| formula | theory | remark | log10 of the doping limit in cm⁻³ |
|---|---|---|---|
| crystal of SnS grown at anion share 1 and a temperature of 350 °C, with sodium doping of 10^19.05 per cm³ | HSE (33% exact exchange) defect energies in mass action | in holes, at the solubility limit | 19.25 |
| crystal of BAs grown at anion share 0.33 and a temperature of 900 °C, with beryllium doping of 10^18.72 per cm³ | VASP (PBEsol with hybrid band edges) | in holes, at the solubility limit | 19.22 |
| germanium containing 10^18.5 gallium atoms per cm³ and grown at 700 °C | VASP (PBEsol with hybrid band edges) | in holes, at the solubility limit | 20.49 |
| GaP doped to 10^17.7 cm⁻³ with beryllium, grown at 700 °C in 10^−2 bar of hydrogen with the anion chemical potential a fraction 0.45 of the way from the anion-poor to the anion-rich limit, and subsequently annealed at 500 °C | VASP (PBEsol with hybrid band edges) | in holes, at the solubility limit | 18.66 |
| crystal of InP grown at anion share 1 and a temperature of 750 °C, with magnesium doping of 10^16.3 per cm³ | Our DFT code (r2SCAN) | in holes, at the solubility limit | 17.28 |
| crystal of GaSe grown at anion share 1 and a temperature of 800 °C, with zinc doping of 10^17.55 per cm³ | VASP (PBEsol with hybrid band edges) | in holes, at the solubility limit | 15.65 |
| diamond (C), doped with 10^20.05 cm⁻³ B, grown at 1700 °C | HSE (25% exact exchange, 33% in cubic BN) defect energies in mass action | in holes, at the solubility limit | 18.43 |
| crystal of GaAs grown at anion share 0.8 and a temperature of 750 °C, with beryllium doping of 10^17.5 per cm³ | VASP (PBEsol with hybrid band edges) | in holes, at the solubility limit | 19.94 |
| Si with 5% Ge, doped with 10^18.5 cm⁻³ B, grown at 900 °C | VASP (PBEsol with hybrid band edges) | in holes, at the solubility limit | 19.35 |
| aluminum-doped 4H-SiC with a doping concentration of 10^19 cm⁻³, annealed at 1200 °C after growth at 2000 °C, an anion share of 1 and a hydrogen pressure of 10^−1 bar | Our DFT code (r2SCAN) | hydrogen from H2 or its compound with the anion, whichever gives it the lower chemical potential; in holes, at the solubility limit | 20.47 |
| crystal of WS2 grown at anion share 0.9 and a temperature of 1100 °C, with niobium doping of 10^20.61 per cm³ | Our DFT code (r2SCAN) | in holes, at the solubility limit | 20.87 |
| crystal of SnSe grown at anion share 1 and a temperature of 300 °C, with sodium doping of 10^16.3 per cm³ | VASP (PBEsol) | in holes, at the solubility limit | 20.32 |